Computed values

2H-moly disulfide, Rh_Mo center; r2SCAN+rVV10 (remark: this charge state isn't settled); nearest-neighbour Rh–S distance, charge state +1 2.33 Å; Δr(Rh) from the lattice site, q = +1 0.26 Å